Formula	Symmetry	Case	Functional	Calculated band gap [eV]	experiment
GaAl2As3	Imm2, No. 44	-1.2% [100] uniaxial strain	mBJ	2.1	-
tellurium (Te)	Pm-3m, No. 221	(001) biaxial strain, ε = -2.4%	DFT-PBE	0.0	unstrained Te (phase not stated): band gap 0.32 eV (linear extrapolation to 0 K, conductivity and Hall effect)
rutile (titanium(IV) oxide)	-	-	WC	1.8	band gap 3.0 eV (rutile, direct)
TiGe3O8	C2/m, No. 12	same cell size and shape as TiSi3O8	DFT-HSE06	4.1	-